DFT results

| compound | symmetry | functional | result |
|---|---|---|---|
| CsRbCdBr4 | Ama2 | r²SCAN+rVV10 | Cd–Br nearest-neighbor distance 2.61 angstrom; Rb–Br nearest-neighbor distance 3.32 angstrom; Cs–Br nearest-neighbor distance 3.50 angstrom |
| Y3RhPt2Al2Sn | Amm2 | DFT (r2SCAN) | Rh–Al nearest-neighbor distance 2.58 angstrom; Rh–Sn nearest-neighbor distance 2.76 angstrom; Pt–Al nearest-neighbor distance 2.79 angstrom; Y–Rh nearest-neighbor distance 2.87 angstrom; Y–Pt nearest-neighbor distance 2.88 angstrom |
| KNaCdTe2 | I-4m2 | r²SCAN+rVV10 | Cd–Te nearest-neighbor distance 2.94 angstrom; Na–Te nearest-neighbor distance 2.94 angstrom; K–Te nearest-neighbor distance 3.86 angstrom |
| Rb3CoRh2Se6 | C2/m | DFT (r2SCAN) | Co–Se nearest-neighbor distance 2.46 angstrom; Rh–Se nearest-neighbor distance 2.53 angstrom; Rb–Se nearest-neighbor distance 3.34 angstrom |
| scheelite TmVO4 | - | DFT (r2SCAN) | V–O nearest-neighbor distance 1.72 angstrom; Tm–O nearest-neighbor distance 2.30 angstrom |
| ZrCoIrZn | F-43m | DFT (r2SCAN) | Co–Zn nearest-neighbor distance 2.69 angstrom; Zr–Co nearest-neighbor distance 2.69 angstrom; Zr–Ir nearest-neighbor distance 2.69 angstrom |
| KBC4N4 | I41/a | DFT (r2SCAN) | C–N nearest-neighbor distance 1.15 angstrom; B–C nearest-neighbor distance 1.58 angstrom; K–N nearest-neighbor distance 2.91 angstrom |
| HoP5O14 | C2/c | DFT (r2SCAN) | P–O nearest-neighbor distance 1.46 angstrom; Ho–O nearest-neighbor distance 2.26 angstrom |
| MnPd8Cu2 | C2/m | DFT (r2SCAN) | Pd–Cu nearest-neighbor distance 2.64 angstrom; Pd–Pd nearest-neighbor distance 2.69 angstrom; Mn–Pd nearest-neighbor distance 2.71 angstrom |
| LaPdGa3Ge | I4mm | DFT (r2SCAN) | Pd–Ge nearest-neighbor distance 2.43 angstrom; Pd–Ga nearest-neighbor distance 2.48 angstrom; Ga–Ge nearest-neighbor distance 2.72 angstrom; La–Ga nearest-neighbor distance 3.15 angstrom; La–Ge nearest-neighbor distance 3.17 angstrom |
| PuAm6O12 | R-3 | r²SCAN+U | Pu–O nearest-neighbor distance 2.23 angstrom; Am–O nearest-neighbor distance 2.27 angstrom |
| Li2CeMgSe4 | P2/m | DFT (r2SCAN) | Li–Se nearest-neighbor distance 2.76 angstrom; Mg–Se nearest-neighbor distance 2.78 angstrom; Ce–Se nearest-neighbor distance 2.80 angstrom |